dissociative electron attachment to gas-phase SiFBrI$_{2}$ yielding F⁻ and SiBrI$_{2}$; ωB97M-V//ωB97X-D3(BJ) (remark: not checked against measurements); 0 K thermochemical threshold energy: 2.93 eV
monoclinic ZrO$_{2}$ (P2$_{1}$/c), rhenium substitutional on zirconium (Re$_\text{Zr}$), minimum-energy configuration at every charge state; HSE06 (remark: the supercell may bias an open shell's anisotropy; not checked against measurements); P$_{min}$ (q = +1, E$_{F}$ at VBM), lowest principal value of the elastic dipole tensor P$_{ij}$ (P > 0 for expansion): -10.4 eV; middle principal elastic dipole moment at charge +1, Fermi level at VBM (sign convention: positive expands the crystal): -7.8 eV; elastic dipole tensor, max. principal value (q = +1, E$_{F}$ at VBM, > 0 for expansion): -4.7 eV
quartz (SiO$_{2}$) (P3$_{2}$21), zirconium substitutional on silicon neighboring interstitial oxygen (Zr$_\text{Si}$–O$_\text{i}$), C1 geometry, q = -1; RPBE at r2SCAN's lattice; bond length r(O–Si) in the defect centre: 1.798 Å
bare NiAl(110), surface Al atom (bonded to 6 Ni and 2 Al, and to O of the adsorbate; 0.2 Å above the adsorbate-free surface's top heavy atom) beside intact adsorbed hexafluoroacetylacetone (enol), coverage 1.08 per nm²; PBEsol ΔSCF on r2SCAN+rVV10 geometries (remark: its lab check passed, but had no case like this); Al 2p3/2 binding energy shift relative to the substrate peak: 0.42 eV